Formula & Symmetry & System & lab value & Theory & Remark & Result \\
\hline
ordered CsBr$_{0.5}$Cl$_{0.5}$ & R$\bar{3}$m & - & - & GGA-PBE & doubtful: it includes the strain energy of another functional's geometry & enthalpy of formation -1.9 eV per atom \\
PdBr2 & R-3m & - & PdBr2 (amorphous): density = 5.173 g/cm³ (288 K) & rev-vdW-DF2 & - & unit-cell edge length a 3.806 Å; unit-cell parameter c 17.03 Å; density ρ 6.207 g/cm³; mean distance to the closest neighbouring atom 2.646 Å; average interlayer spacing 5.676 Å \\
KO4I & I41/a & (001) surface, 9.7 Å film & - & LDA & - & calculated bandgap energy 2.6 eV \\
CdInAlO$_4$ (cadmium indium aluminum oxide) & Imma & N$_{O}$ center (next to 1 Al, 1 Cd and 2 In), substitution level 1/16 & - & GGA-PBE & - & total magnetic moment per cell 0.999 Bohr magnetons; largest local spin magnetic moment μ$_{spin}$ 0.408 Bohr magnetons \\
hexagonal molybdenum ditelluride & - & 2D sheet, 1 ML & - & LDA & - & average electron effective mass 0.58 m_e \\
B$_3$N$_2$P(010) surface & Cm & t$_{film}$ = 4.0 Å & - & GGA-PBE & - & electron work function 6.0 eV \\
InMnO$_3$ (indium manganese oxide) & P6$_3$/mmc & V$_{Mn}^{×}$ center, 30-atom supercell & - & GGA-PBEsol & not the ground state & density of states within about 0.4 eV of the Fermi energy 0.119 states/eV per atom; spin polarisation in the vicinity of the Fermi level 69.61 %; total magnetic moment per cell 17 Bohr magnetons; largest local spin magnetic moment μ$_{spin}$ 2.914 Bohr magnetons \\
ZrTiN & Cmmm & O substituting for N (next to 2 Ti and 4 Zr), 12.5% O & - & optB88-vdW & - & density of states within about 0.4 eV of the Fermi energy 0.576 states/eV per atom \\
rock-salt NaCl & Fm-3m & (110) surface, 11.9 Å film & NaCl (Fm-3m): ionisation energy = 8.54 eV (photoelectric threshold) & LAK & - & E$_{vac}$ − E$_{VBM}$ 6.7 eV \\
ScNbSi$_4$ (scandium niobium silicide) & F222 & (110) face, t$_{film}$ = 6.4 Å & - & GGA-PBE & - & electron work function 4.1 eV \\
AlCTa$_2$ & R$\bar{3}$m & - & - & GGA-PBEsol & - & density of states within about 0.2 eV of the Fermi energy 0.647 states/eV per atom; mean Fermi speed 4.065 10⁵ m/s \\
Li2AgAl & F-43m & neutral Li vacancy (next to 4 Ag and 4 Li), 32-atom cell & - & r²SCAN & - & mean outward displacement of first-shell atoms from the defect site -0.123 Å; maximum atomic displacement in the host lattice 0.228 Å \\